First-principles data

1. Ag3TlNa2Br6 in C2/m: r2SCAN+rVV10 E_form -0.94 eV per atom
2. C10H16N2O4 in P2_1/c: r2SCAN+rVV10 E_form -0.36 eV per atom
3. ZrScC in C2/m: r²SCAN E_form -0.64 eV per atom
4. NpTl2RbF8 in I-4m2: r²SCAN E_form -3.00 eV per atom
5. Ta2B in I4/mcm: r²SCAN E_form -0.59 eV per atom
6. RhMnHf2 in P4/mmm: r²SCAN E_form -0.49 eV per atom
7. Ti2MnAl3 in P63/mmc: r²SCAN E_form -0.39 eV per atom
8. Na3CsI4 in Cmmm: r2SCAN+rVV10 E_form -1.49 eV per atom
9. K2(NH3)H2 in Cm: r2SCAN+rVV10 E_form -0.31 eV per atom
10. IrP3O9 in Cc: r²SCAN E_form -1.93 eV per atom
11. Al3FeZn2O8 in R-3m: r2SCAN+U E_form -2.65 eV per atom
12. LaMgPt in P-62m: r²SCAN E_form -0.96 eV per atom
13. Ca2IrCu2 in C2/c: r²SCAN E_form -0.22 eV per atom
14. PaMn2Na3Te6 in C2/m: r2SCAN+rVV10 E_form -0.93 eV per atom
15. Ta3TeBr4Cl3 in P3m1: r2SCAN+rVV10 E_form -1.18 eV per atom
16. MnTl2LiBr6 in P2_1/c: r2SCAN+U+rVV10 E_form -1.08 eV per atom
17. PuYRbBr6 in P-31c: r2SCAN+U E_form -2.05 eV per atom
18. Cs2AgCu2Br6 in C2/m: r2SCAN+U+rVV10 E_form -1.04 eV per atom
19. Na2Tl2PdO6 in C2/m: r²SCAN E_form -1.02 eV per atom
20. Zn3Mo2Ti4C3 in C2/c: r²SCAN E_form -0.49 eV per atom
21. BiRh4La2Sb3 in P-4m2: r²SCAN E_form -0.85 eV per atom
22. In2AgMg9 in P4/mmm: r²SCAN E_form -0.09 eV per atom
23. Cu2AgSiS4 in I-42m: r²SCAN E_form -0.48 eV per atom
24. Np3CeK3S8 in R-3m: r2SCAN+rVV10 E_form -1.97 eV per atom